At the RPBE on r2SCAN+rVV10 geometries level, (001)-oriented polar orthorhombic Hf₀.₅Zr₀.₅O₂ (space group Pca2_1) between short-circuited (110)-oriented molybdenum electrodes (8 cation planes thick, ordered alloy, bcc Mo strained to fit the film, abrupt single-domain model, polarization counted from cubic fluorite, with Pt in place of the metal of the electrode's first plane at its top interface, polarized away from the top interface) (remark: not checked against measurements; an electrode reconstructed) shows a shift of the top interface's electron barrier from the unmodified interface's of 0.59 eV.
At the RPBE level, a V adatom on W(100) (remark: the same calculation in r2SCAN+rVV10 missed its lab check on barriers) shows a surface migration energy by the hopping mechanism, easiest direction of 1.311 eV, a surface migration energy by the hopping mechanism, second easiest direction of 1.762 eV and an exchange diffusion barrier with a surface atom of 2.096 eV.
According to RPBE, diffusion of phosphorus along the Σ5 (310)[001] symmetrical tilt grain boundary in body-centered cubic molybdenum (remark: the same calculation in r2SCAN missed its lab check) has an activation enthalpy of diffusion in the [001] direction, including any defect formation enthalpy of 1.63 eV, an activation enthalpy of diffusion in the [13̄0] direction, including any defect formation enthalpy of 1.63 eV, a change in diffusion activation energy from bulk to boundary (direction of lowest activation energy) of -1.98 eV and an activation enthalpy of s·δ·D_gb relative to volume diffusion, lowest-energy direction of -3.54 eV.
According to HSE06, Ce on the Ge site in hexagonal germanium oxide (remark: less sure for a partly filled d or f shell; a charge may not be stable; the host's gap may be too narrow; not checked against measurements) has a transition level ε(1+/0) measured from the VBM of 1.00 eV and a donor ionization energy (1+/0) of 4.59 eV.
At the r2SCAN with a full core hole level, an O atom (neighbours Ga at 1.85 Å (which has 4 O), Ga at 1.85 Å (4 O), Ga at 1.92 Å (5 O)) in amorphous indium gallium zinc oxide with an atomic ratio of In:Ga:Zn = 1:4:1 (defect-free, quenched sample 1, 1 eV broadening, energy scale calibrated to ZnO's measured peak) (remark: not checked against measurements; a learned potential made the glass) shows a height of the only peak in the O K-edge absorption cross-section of 1.23 Mb.
At the HISS level, Ga replacing Si near the amorphous SiO₂/amorphous InGaZnO₄ interface (structural model 2) (0.6 Å into the amorphous SiO2 from interface 1, at a site bonded to 4 O) (remark: one site in one model; shallow levels aren't counted) shows an equilibrium trap charge state with E_F at E_v of a-InGaZnO₄ of 0.00 e and a most stable charge state when E_F lies at the CBM of a-InGaZnO₄ of -1 e.
According to HSE06-D3(BJ)//r2SCAN+rVV10, the reaction La-O-H* + Zr(NMe2)4 → La-O-Zr(NMe2)3* + HNMe2 (next cycle's ligand exchange; following O-H* + LaCp3 → O-La(C5H5)2* + CpH and then O-La(C5H5)2* + H2O → O-La(C5H5)(OH)* + CpH and then O-La(C5H5)(OH)* + H2O → O-La(OH)2* + CpH; the grafted La is bonded to two O and two OH of the surface) on α-cristobalite SiO2(101) with 4.9 single silanols per nm² (1.63 nm² cell) (remark: the starting surface has a lower form) has a computed thin-slab E_g including surface states prior to reaction of 6.73 eV, a highest occupied level of the slab relative to the vacuum level before the reaction of -7.96 eV, an energy of the slab's lowest unoccupied state relative to the vacuum level before reaction of -1.23 eV, a computed band gap E_g of the thin slab with surface states at the transition-state geometry of 4.16 eV, a computed band gap of the thin slab after the reaction step (surface states included, any gas-phase product removed) of 4.42 eV and a top of the slab's occupied states referenced to vacuum after the step once any gaseous product has left of -5.36 eV.
According to PBEsol on HSE06 geometries, Ga on Si's site next to Sc on Si's site in 4H-SiC in P63mc (4H polytype, charge -1, spin 1/2, on the hexagonal site of Si and the quasi-cubic site of Si, about Cs symmetry, nucleus: Si with 4 C at 1.83 to 1.88 Å, 1.83 Å from the atom with the most spin, mean of 2 alike) has a site spin magnetisation (Voronoi-cell integration) of 0.007 electrons.
According to HSE06, an In substitutional next to an Au substitutional in c-elemental silicon (charge -1, spin 1/2, about Cs symmetry, nucleus: Si with 4 Si at 2.36 Å, 3.82 Å from the atom with the most spin, mean of 2 alike) (remark: the isotropic part lacks core polarization) has an isotropic part of the ²⁹Si hyperfine tensor of -23.0 MHz and an anisotropic part b of the silicon-29 hyperfine interaction (where A∥ = a + 2b) of -3.91 MHz.
At the harmonic transition-state theory on optB88-vdW//rev-vdW-DF2 level, the reaction Si2H6* → 2 SiH3* on Si-terminated PtSi(011) (axes b < a < c) precovered with 3.8 CH2CHCH2 per nm² (1.58 nm² cell) (remark: the same calculation in rev-vdW-DF2 missed its lab check on clean surfaces' barriers; the barrier may be too high, as the path starts above the reactants' lowest state) shows a log10 of the rate constant of the forward reaction in s⁻¹ at 200 °C of -1.6, a log10 of the rate constant of the forward reaction in s⁻¹ at 300 °C of 0.6, a log10 of the rate constant of the forward reaction in s⁻¹ at 400 °C of 2.2, a base-10 logarithm of the per-site reverse rate constant in s⁻¹ at 300 °C and unit coverages of -6.5 and a log10(s_r) at 300 °C, with s_r the reactive sticking coefficient without blocking by the layer of -10.3.
At the LAK on r2SCAN geometries level, an O atom (bonded to 2 In and 1 Ga; 3.77 Å from the defect) at an O vacancy (charge 0; the missing O was bonded to 2 In and 1 Ga; nearest metals In at 1.8 Å, Ga at 1.8 Å, In at 2.5 Å, Ga at 3.6 Å and Ga at 3.6 Å) in amorphous In-Ga oxide (In:Ga = 1:2) (remark: such values missed their lab check; a learned potential made the glass) shows a ¹⁷O quadrupole coupling C_Q (eQV_zz/h) of 3.93 MHz.
At the r2SCAN+rVV10 level, the reaction H2(g) + Cl* → H* + HCl(g) (exchange with a surface group; the molecule's H atom bonds to the surface group's Cl atom, and the rest of the molecule stays on the surface) at a surface In atom on otherwise clean InSb(110) (a neighbouring Sb bears H, 1.80 nm² cell) (remark: not checked against measurements) shows an adsorption energy before reaction, E(adsorbed) − E(separated) of -0.09 eV, an E(separated products) − E(separated reactants) of 1.31 eV, a reaction energy to the adsorbed product state, referenced to the separated reactants, before desorption of 0.81 eV and an E_des of the gaseous product of 0.50 eV.
According to r2SCAN, amorphous MgSiO₃ with one added Zn atom (charge +2, mean over cells' lowest sites) (remark: a learned potential made the glass) has a Bader effective charge of Zn, positive for electron loss of 1.36 e and a total magnetization of 0.0 μ_B.
At the r2SCAN level, Ru at the coincidence interface of Mo(110) with Ti(0001) (substituting on the most open Mo site, one solute atom per 1.05 nm², matched at 15:14 surface cells, rotated by 0.4°, Ti strained by 1.4% and -0.6%) (remark: not checked against measurements; an idealized interface, with no sites tried inside the Ti; the partner has distorted; may depend strongly on the coverage) shows an impurity segregation energy with respect to the substitutional position in bulk Mo (negative = attractive) of -0.83 eV.
At the r2SCAN-D4//ωB97X-D3(BJ) level, the gas-phase protolysis Ti(NH2)2Cl2 + NH3 → Ti(NH2)3Cl + HCl (remark: the same calculation in ωB97M-V missed its lab check on activation energies; the saddle lies below the separated products) shows an activation enthalpy ΔH‡ at 298 K for the singlet pathway from isolated reactants of 47.9 kJ mol⁻¹.
According to PBEsol on r2SCAN geometries, Cr on the Zr site in ZrSi₂ (zirconium disilicide) in Cmcm, orthorhombic (remark: not checked against measurements; may not be converged with the cell's size) has a solution energy of Cr relative to bulk Cr and bulk Zr of 3.01 eV.
According to r2SCAN, interstitial O next to Y on the La site in hexagonal lanthanum(III) oxide (charge -2, at a 4-fold site of O, C1 symmetry, atom: the defect's O, with 1 Y, 3 La and 4 O as neighbours) (remark: the structure may be metastable in r2SCAN) has an ω_E (stiffest axis, all other atoms clamped) of 438 cm⁻¹, a single-atom vibrational frequency along the axis of intermediate stiffness with all other atoms frozen of 397 cm⁻¹ and a lowest vibrational wavenumber from the single-atom partial Hessian (all other atoms frozen) of 372 cm⁻¹.
At the PBE0-D3(BJ)//ωB97X-D3(BJ) level, the protolytic elimination of C₂H₆ from AlH₂(C₂H₅) + H₂ to form AlH₃ in the gas phase (remark: the same calculation in ωB97M-V missed its lab check on activation energies) shows an activation enthalpy ΔH‡ at 298 K for the singlet pathway from isolated reactants of 83.1 kJ mol⁻¹.
According to r2SCAN ΔSCF, a Zn atom (with a share of the trapped electrons; neighbours O at 1.95, 1.99 and 2.04 Å; nearest metal Zn at 2.41 Å; 1.83 Å from the defect) at an O vacancy holding one H (charge -1; as H on metal; the missing O was bonded to 4 Zn; nearest metals Zn at 1.6 Å, Zn at 1.8 Å, Zn at 1.8 Å, Zn at 2.5 Å and Zn at 3.4 Å) in amorphous gallium zinc oxide with an atomic Ga:Zn ratio of 1:5 (remark: not checked against measurements; a learned potential made the glass; metals trap two of the electrons, and in HSE06 such forms are almost never as stable as charge +1; without the cell's charged background, about 0.2 eV higher per unit of positive charge) has a Zn 2p chemical shift in binding energy, referenced to the average of all Zn sites in the defect-free film of -0.21 eV.
At the harmonic transition-state theory on r2SCAN+rVV10//rev-vdW-DF2 level, the loss of one H atom from adsorbed PH₃ to the Co/Si-terminated CoSi₂(110) surface, leaving PH₂* and H* (remark: the same calculation in rev-vdW-DF2 missed its lab check on barriers) shows a log10 of the rate constant of the forward reaction in s⁻¹ at 200 °C of 4.9, a log10 of the rate constant of the forward reaction in s⁻¹ at 300 °C of 6.2, a log10 of the rate constant of the forward reaction in s⁻¹ at 400 °C of 7.1, a base-10 logarithm of the per-site reverse rate constant in s⁻¹ at 300 °C and unit coverages of 4.4 and a log₁₀ of the surface reaction probability per collision from the gas phase at 300 °C of 0.0.
According to r2SCAN+rVV10, an N atom (bonded to 2 C and Hf; N-C 1.45 to 1.46 Å, N-Hf 2.06 Å) of intact adsorbed Hf(NEt2)4 on Ru(0001) slab with an ordered (2×2) overlayer of O adatoms in threefold hcp positions (¼ monolayer) (coverage 0.57 per nm²) has a height z (z = 0 at the top heavy atom of the adsorbate-free surface) of 4.4 Å.
According to DD-r2SCAN, a N substitutional next to an Al substitutional in diamond-cubic germanium in Fd3̄m, cubic (net spin 0 μB at charge 0 and 1 μB at charge -1) (remark: one charge is never the lowest (negative U); from an extrapolated curve; such barriers missed their lab check, and real ones can be far lower) has a classical e⁻ capture barrier (CCD curve crossing, q_initial = 0) of 0.00 eV.
According to HSE06, an interstitial H atom next to an interstitial H atom in ZrSiO₄ (zirconium(IV) silicate) in I4₁/amd, tetragonal (charge -1, spin 1/2, about C1 symmetry, nucleus: O with 1 Si at 1.61 Å and 2 Zr at 2.18 to 2.27 Å, 2.27 Å from the atom with the most spin) (remark: this charge is never the stable one) has an isotropic ¹⁷O hyperfine constant A_iso of 4.33 MHz, a ¹⁷O dipolar hyperfine coupling T (A∥ = a_iso + 2T) of -1.87 MHz, a ¹⁷O NQCC of 3.18 MHz, a quadrupole asymmetry parameter of 0.87, a site spin magnetisation (Voronoi-cell integration) of 0.023 electrons and a local s-channel spin population (PAW-sphere projection) of -0.001 electrons.
At the r2SCAN+rVV10 level, the reaction InCl(g) → InCl* (adsorption of a growth species) on clean InAs(001)-β2(2×4) (2.96 nm² cell) (remark: not checked against measurements) shows an energy of adsorption (negative when energetically favourable) of -1.63 eV.
According to binary-encounter-Bethe (BEB) theory on G0W0 levels//ωB97X-D3(BJ), gaseous PtOBr2 (name: dibromooxoplatinum) (remark: not checked against measurements; a ground state's spin is unsure) has a peak total electron-impact ionisation cross-section of 15.4 Å² and an electron ionization (EI) cross-section peak energy of 71 eV.
According to optB88-vdW//rev-vdW-DF2, Co(iPr-amd)2 adsorbed on Co/Si-terminated CoSi(100) precovered with 5.1 Cl per nm² (1.56 nm² cell, iPr-amd: N,N'-diisopropylacetamidinate) (remark: the same calculation in rev-vdW-DF2 missed its lab check on clean surfaces; includes a transfer of charge that depends on the cell, and is probably overstated; close to its periodic image, so may depend on the cell's size; it binds differently on the clean surface) has a change in adsorption energy relative to the clean surface (positive = weaker binding) of 2.33 eV.
According to r2SCAN, Zr at the Σ7 (321)[-111] symmetric tilt grain boundary in fcc Cu (substituting for Cu 1.8 Å from the boundary plane, one solute atom per 0.96 nm²) (remark: this method missed its lab check) has an impurity segregation energy with respect to the substitutional position in bulk Cu (negative = attractive) of -0.76 eV.
According to r2SCAN with HSE06 band edges, Sr on the W site in WO₃ (tungstic oxide) in P2₁/c, monoclinic (remark: the host's gap is unsure; the carriers probably lie mostly on the host's atoms) has a transition level ε(4+/2+) measured from the VBM of 0.86 eV, a transition level ε(4+/2+) measured down from the CBM of 2.25 eV, a transition level ε(2+/0) measured from the VBM of 1.37 eV, a transition level ε(2+/0) measured down from the CBM of 1.74 eV, a transition level ε(0/2−) measured from the VBM of 1.58 eV and a transition level ε(0/2−) measured down from the CBM of 1.52 eV.
According to HSE06 on r2SCAN geometries, an O atom (bonded to 3 In and 1 Ga at 1.92 to 2.24 Å) in amorphous indium gallium oxide with an atomic In:Ga ratio of 2:1 (defect-free, quenched sample 3) (remark: such values missed their lab check; a learned potential made the glass) has a ¹⁷O quadrupole coupling C_Q (eQV_zz/h) of 2.03 MHz.
At the HSE06 on r2SCAN geometries level, substitutional S on the N site at a mixed-type threading dislocation with b = a + c in AlN (aluminium nitride) in P6₃mc, hexagonal (Burgers vector 1/3⟨11-23⟩, line along [0001], glide plane (1-100), lowest core structure found, one defect per 10.0 Å of line) (remark: the same calculation in r2SCAN missed its lab check in Si; the core shifts or is rebuilt, so it depends on the defects' spacing; may not be converged with the cell's size) shows a defect–dislocation binding energy at E_F = E_V + 1.35 eV, positive for attraction of 2.18 eV and a defect–dislocation binding energy at E_F = E_V + 4.15 eV, positive for attraction of 4.60 eV.
According to PBEsol on HSE06 geometries, an interstitial Be atom next to Mn on the Ga site in wurtzite gallium mononitride in P6₃mc, hexagonal (charge +1, spin 5/2, about Cs symmetry, nucleus: Mn with 4 N at 1.97 to 2.18 Å and 1 Be at 2.28 Å, part of the defect and with the most spin) (remark: not checked against measurements; the sign means little, as η is near 1) has a ⁵⁵Mn quadrupole coupling constant C_Q of -67.1 MHz.
According to r2SCAN, substitutionally I-doped w-CdS (P6_3mc), I on 6.25% of the S sites, 1.2×10²¹ cm⁻³ (periodic array of neutral dopants, at the undoped r2SCAN+rVV10 lattice, site symmetry 3m) (remark: not checked against measurements) has an interatomic distance from I averaged over its first nearest neighbors (1NN) of 2.930 Å, a minimum nearest-neighbor bond length d_min of I of 2.909 Å, a max. I NN distance of 2.992 Å, a shift of I away from its nominal lattice site of 0.09 Å and an average first-nearest-neighbor (1NN) distance at the host site prior to substitution of 2.534 Å.